Sn3Y4 [I-43d], neutral Sn-on-Y antisite defect, supercell of 28 atoms, under yttrium-rich conditions by HSE (remark: doubtful: it includes the strain energy of another functional's geometry) → E_f 4.5 eV
Ge7Si [Pm], neutral Ge vacancy (site 4 of 7), 32-atom cell, Si-rich by GGA-PBEsol → E_f 2.3 eV
WMoRu4Ir2 [Amm2], neutral Ir vacancy, 32-atom cell, from the pure elements by HSE (remark: doubtful: it includes the strain energy of another functional's geometry) → E_f 4.4 eV
Ga4La2PtZn3 [P-4m2], neutral Zn-on-La antisite defect, relative to the pure elements, supercell of 30 atoms by HSE (remark: doubtful: it includes the strain energy of another functional's geometry) → E_f 3.7 eV
BCrW [Pnma], neutral Cr-on-W antisite defect, relative to the pure elements, supercell of 24 atoms by mBEEF (remark: doubtful: it includes the strain energy of another functional's geometry) → E_f 0.8 eV
In3Ir5 [Cmmm], neutral Ir vacancy (site 2 of 3), supercell of 32 atoms, under indium-rich conditions by r²SCAN → E_f 0.4 eV
inverse Heusler CoGeMn2 [F-43m], neutral Mn-on-Ge antisite defect, relative to the pure elements, supercell of 32 atoms by AM05 (remark: doubtful: it includes the strain energy of another functional's geometry) → E_f 1.0 eV
IrNaO6Pb2 [R3], neutral Pb-on-Na antisite defect, relative to the pure elements, supercell of 40 atoms by HSE (remark: doubtful: it includes the strain energy of another functional's geometry) → E_f 1.3 eV
AsMnRu2 [P4/mmm], neutral As-on-Ru antisite defect, relative to the pure elements, supercell of 32 atoms by GGA-PBEsol → E_f 2.0 eV
Ba2Ga3Pt4Sb [C222], neutral Ga-on-Ba antisite defect, relative to the pure elements, supercell of 30 atoms by rMS-RPBEl (remark: doubtful: it includes the strain energy of another functional's geometry) → E_f 3.0 eV
BaPSb2 [C2/m], neutral Ba vacancy, relative to the pure elements, supercell of 32 atoms by HSE (remark: doubtful: it includes the strain energy of another functional's geometry) → E_f 4.4 eV
HfZrN2O [I4mm], neutral O vacancy, 25-atom cell, from the pure elements by GGA-PBEsol → E_f 6.4 eV
Pb6S2SeTe3 [C2], neutral Se-on-S antisite (site 1 of 2), 36-atom cell, from the pure elements by MACE-MPA-0 (machine-learned potential) → E_f -0.2 eV
AsBiSe3, neutral Se vacancy (next to 3 Bi) in a sheet, relative to the pure elements, supercell of 45 atoms by r²SCAN (remark: doubtful: it includes the strain energy of another functional's geometry) → E_f 1.2 eV
AlCoIrTa [P4mm], neutral Al-on-Ta antisite defect, relative to the pure elements, supercell of 32 atoms by GGA-PBEsol → E_f 0.2 eV
HfN6Nb3V2 [P3m1], neutral N vacancy (site 1 of 6), relative to the pure elements, supercell of 48 atoms by rMS-RPBEl (remark: doubtful: it includes the strain energy of another functional's geometry) → E_f 2.0 eV
InSb5Se4Te5, neutral Sb-on-Se antisite defect (site 1 of 4) in a sheet, relative to the pure elements, supercell of 30 atoms by HSE (remark: doubtful: it includes the strain energy of another functional's geometry) → E_f 1.1 eV
Ir5Ta [Cmmm], neutral Ir vacancy (site 2 of 3), supercell of 36 atoms, under tantalum-rich conditions by r²SCAN+SOC (remark: doubtful) → E_f 1.7 eV
AlCo2Cu12Pt [C2/m], neutral Al-on-Co antisite defect, relative to the pure elements, supercell of 32 atoms by r²SCAN (remark: doubtful) → E_f -1.2 eV
Ge2Ru3Sc3Si [P-62m], neutral Sc vacancy, relative to the pure elements, supercell of 27 atoms by HSE (remark: doubtful: it includes the strain energy of another functional's geometry) → E_f 4.4 eV
BaHgSnS4 [Ama2], neutral Hg interstitial, 28-atom cell, from the pure elements by PET-OMat-S (machine-learned potential) → E_f 0.6 eV
Mg2Sc3Hf [P4/mmm], neutral Sc interstitial, 24-atom cell, from the pure elements by r²SCAN-L (remark: doubtful: it includes the strain energy of another functional's geometry) → E_f 3.0 eV
Ge2Si2TaW [P4/mmm], neutral Si-on-Ge antisite defect, relative to the pure elements, supercell of 24 atoms by GGA-PBEsol → E_f -0.5 eV
La2SnY [P4/mmm], neutral Y vacancy, relative to the pure elements, supercell of 32 atoms by PET-OMat-S (machine-learned potential) → E_f 0.8 eV
neptunium diarsenide (NpAs2) [P4/nmm], neutral As self-interstitial, supercell of 24 atoms, under neptunium-rich conditions by MACE-MPA-0 (machine-learned potential) → E_f 2.9 eV
Y3Rh2AuZn3 [P31m], neutral Zn vacancy, 27-atom cell, from the pure elements by PET-OMAD-S (machine-learned potential) → E_f 1.3 eV
MnAlSi [Pnma], neutral Si-on-Mn antisite, 24-atom cell, from the pure elements by revTPSS (remark: doubtful: it includes the strain energy of another functional's geometry) → E_f 4.3 eV
Mg2ScGe [P4/mmm], neutral Mg-on-Ge antisite, 32-atom cell, from the pure elements by r²SCAN+D3(BJ)-ATM → E_f 1.8 eV
CaCuO2 [Cmcm], neutral Cu vacancy, relative to the pure elements, supercell of 32 atoms by HSE (remark: doubtful: it includes the strain energy of another functional's geometry) → E_f 0.7 eV
LiAgAl2S4 [I-4], neutral Al vacancy (site 2 of 2), 32-atom cell, from the pure elements by r²SCAN → E_f 7.0 eV
PPt3Se4Y8 [R-3m], neutral Pt self-interstitial, relative to the pure elements, supercell of 32 atoms by optPBE-vdW (remark: doubtful: it includes the strain energy of another functional's geometry) → E_f 1.4 eV
Bi2CuIn2 [C2/c], neutral In self-interstitial, relative to the pure elements, supercell of 30 atoms by PET-OMAD-S (machine-learned potential) → E_f 1.0 eV